Calculated properties

A Ge-site vacancy (VGe) in rutile germanium dioxide in P42/mnm, tetragonal (charge 0, spin 1, about Cs symmetry, nucleus: O with 2 Ge at 1.73 to 1.77 Å, 2.49 Å from the atom with the most spin) was studied in HSE06 (remark: a lower, rearranged state exists; the state is in doubt; the ground state is unsure), where its smallest-magnitude principal value of the ¹⁷O hyperfine tensor equals -2.05 MHz, its intermediate-magnitude principal value of the ¹⁷O hyperfine tensor equals 3.33 MHz, its ¹⁷O principal hyperfine coupling constant (largest in magnitude) equals 4.13 MHz and its core correction A1c to the ¹⁷O Fermi-contact hyperfine coupling equals 1.61 MHz.

Within HSE06, N on O's site in theta-Al2O3 in C2/m (charge 0, spin 1/2, on the O site with 3 Al at a mean 1.79 Å, about Cs symmetry, nucleus: O with 3 Al at 1.75 to 1.87 Å, 2.85 Å from the atom with the most spin, mean of 2 alike) is found to have a smallest-magnitude principal value of the ¹⁷O hyperfine tensor of 0.11 MHz, an intermediate-magnitude principal value of the ¹⁷O hyperfine tensor of 0.13 MHz, a ¹⁷O principal hyperfine coupling constant (largest in magnitude) of -6.68 MHz and a core correction A1c to the ¹⁷O Fermi-contact hyperfine coupling of 1.57 MHz.

A Si–O defect pair (Si(In)–O(i)) in bixbyite indium oxide in Ia-3, cubic (charge +2, spin 1/2, on the In site with 6 O at a mean 2.19 Å, about C1 symmetry, nucleus: O with 1 Si at 1.77 Å and 2 In at 2.21 to 2.25 Å, 2.36 Å from the atom with the most spin) was studied in HSE06, where its smallest-magnitude principal value of the ¹⁷O hyperfine tensor equals -0.46 MHz, its intermediate-magnitude principal value of the ¹⁷O hyperfine tensor equals -0.56 MHz, its ¹⁷O principal hyperfine coupling constant (largest in magnitude) equals -39.4 MHz and its core correction A1c to the ¹⁷O Fermi-contact hyperfine coupling equals 11.0 MHz.

Within HSE06, an Ir-for-Si substitution (IrSi) in alpha-quartz silica in P3221, trigonal (charge 0, spin 3/2, about C1 symmetry, nucleus: O with 2 Si at 1.61 Å, 3.57 Å from the atom with the most spin) is found to have a smallest-magnitude principal value of the ¹⁷O hyperfine tensor of -1.27 MHz, an intermediate-magnitude principal value of the ¹⁷O hyperfine tensor of -1.43 MHz, a ¹⁷O principal hyperfine coupling constant (largest in magnitude) of -2.53 MHz and a core correction A1c to the ¹⁷O Fermi-contact hyperfine coupling of 0.17 MHz.

A Hf-site vacancy (VHf) in ferroelectric orthorhombic hafnium oxide (charge -1, spin 1/2, about C1 symmetry, nucleus: O with 1 O at 1.32 Å and 2 Hf at 2.26 to 2.39 Å, 1.32 Å from the atom with the most spin) was studied in HSE06 (remark: the state is in doubt; the electron may be partly the host's own), where its smallest-magnitude principal value of the ¹⁷O hyperfine tensor equals 18.1 MHz, its intermediate-magnitude principal value of the ¹⁷O hyperfine tensor equals 22.7 MHz, its ¹⁷O principal hyperfine coupling constant (largest in magnitude) equals -156 MHz and its core correction A1c to the ¹⁷O Fermi-contact hyperfine coupling equals 46.9 MHz.

Within HSE06, interstitial N next to interstitial O in diamond cubic Si in Fd-3m (charge 0, spin 1/2, about Cs symmetry, nucleus: O with 2 Si at 1.64 to 1.66 Å, part of the defect, 2.87 Å from the atom with the most spin) (remark: this charge is never the stable one) is found to have a smallest-magnitude principal value of the ¹⁷O hyperfine tensor of -13.2 MHz, an intermediate-magnitude principal value of the ¹⁷O hyperfine tensor of -13.4 MHz, a ¹⁷O principal hyperfine coupling constant (largest in magnitude) of -14.2 MHz and a core correction A1c to the ¹⁷O Fermi-contact hyperfine coupling of -0.12 MHz.

Within HSE06, a Sn–vacancy defect pair (SnZn–VZn) in ZnO (zinc oxide) (charge +2, spin 1, about Cs symmetry, nucleus: O with 4 Zn at 1.95 to 1.99 Å, 3.02 Å from the atom with the most spin, mean of 2 alike) is found to have a smallest-magnitude principal value of the ¹⁷O hyperfine tensor of 0.84 MHz, an intermediate-magnitude principal value of the ¹⁷O hyperfine tensor of 0.91 MHz, a ¹⁷O principal hyperfine coupling constant (largest in magnitude) of -7.84 MHz and a core correction A1c to the ¹⁷O Fermi-contact hyperfine coupling of 2.40 MHz.

Within HSE06, O on N's site next to interstitial H in wurtzite AlN in P63mc (charge +1, spin 1/2, about Cs symmetry, nucleus: O with 4 Al at 1.93 to 1.98 Å, part of the defect, 2.32 Å from the atom with the most spin) (remark: this charge is never the stable one) is found to have a smallest-magnitude principal value of the ¹⁷O hyperfine tensor of -11.5 MHz, an intermediate-magnitude principal value of the ¹⁷O hyperfine tensor of -11.5 MHz, a ¹⁷O principal hyperfine coupling constant (largest in magnitude) of -25.1 MHz and a core correction A1c to the ¹⁷O Fermi-contact hyperfine coupling of 3.15 MHz.